First-principles data

Calculations on intermetallic CsRb3Au2Bi2 in Pm with DFT-r2SCAN yield a mean atomic volume of 41 Å³/atom. With DFT-r2SCAN, we obtain for Mg3ZnSeTe3 in Cm a computed bandgap of 2.2 eV. Calculations on the iron boride FeB in Cmcm (+2.4% biaxial strain in the (001) plane) with MACE-MPA-0 (machine-learned potential) (remark: without LO-TO splitting) yield a highest-frequency Γ mode without LO–TO splitting of 730 cm^-1. With MGGAC, we obtain for intermetallic MgNb2Ni3 in P4/mmm (+0.8% biaxial strain in the (001) plane) a N(E) within ~0.2 eV of EF of 0.720 states/eV per atom. Calculations on HF in Cmc2_1 (at 1 GPa) with r2SCAN+D4 yield a computed bandgap of 8.9 eV. Calculations on Zn3Si in Cmmm (on the lattice of Cu3Si) with DFT-r2SCAN yield a mean nearest-neighbor separation of 2.517 Å and an average Zn-site bond length (12 nearest neighbors) of 2.553 Å. Calculations on tetragonal YC2 in I4/mmm (+2% biaxial strain in the (001) plane, other dimensions held) with PET-OMat-S (machine-learned potential) yield an E_strained − E_unstrained of 8.133 meV atom⁻¹ and an average in-plane stress (tensile positive) of 4.478 GPa. Calculations on intermetallic Ti3Au2In in P4/mmm with DFT-HSE06 yield a N(E) within ~0.4 eV of EF of 0.524 states/eV per atom, a DOS spin polarization near EF of 9.27 % and a largest local magnetic moment (spin contribution) of 0.918 Bohr magnetons.